compound & symmetry & system & theory & remark & result \\
\hline
CaPd4Sn2(101) surface & No. 140 & 14.5 Å thick film & LDA & - & electron work function 4.20 eV \\
Pb4Cd3S5Te2 & No. 1 & neutral sulfur vacancy (site 4 of 5), 28-atom host supercell, chemical potentials taken from the elemental phases & LDA & doubtful: it includes the strain energy of another functional's geometry & formation enthalpy 2.27 eV \\
Ba3La4O9 & No. 146 & substitutional sulfur on the oxygen site (site 3 of 3), substitution level 1/18 & SevenNet-0 (machine-learned potential) & - & substitution energy 1.94 eV \\
MoPt(101) surface & No. 123 & 4.5 Å thick film & PBEsol & - & electron work function 5.13 eV \\
MoPd2Au2 & P-3m1 & - & PET-OMat-S (machine-learned potential) & without LO-TO splitting & top zone-centre optical mode 218 cm-1 \\
21R-SiC & - & substitutional bismuth on the silicon site (site 2 of 7), dopant: Bi, 4.76% & PBEsol & doubtful & total magnetic moment per cell 0.250 Bohr magnetons; maximum site-projected spin moment 0.029 Bohr magnetons \\
ScPtGa & No. 187 & neutral boron interstitial, supercell of 36 atoms & PBEsol & - & electronic DOS in a window of about ±0.4 eV centered on the Fermi energy 0.516 states/eV per atom \\
Y2Au4Zn5 & No. 69 & neutral gold on the zinc site (site 3 of 3), 33-atom host supercell, chemical potentials taken from the elemental phases & PBEsol & - & formation enthalpy 0.27 eV \\